DFT results

r²SCAN molecular dynamics predicts that a primary As recoil in aluminum arsenide in F-43m, no. 216 (PKA coordinated by 4 Al, 144-atom supercell, 0 K, recoil direction [0.32 -0.48 1], 26° from the direction to a bonded neighbor, impact parameter 1.1 Å with the Al atom 2.2 Å ahead) (remark: not checked against measurements) has a threshold displacement energy (for any lasting damage) of 18.0 eV and a threshold displacement energy (for a Frenkel pair, not necessarily of the struck atom) of 18.0 eV.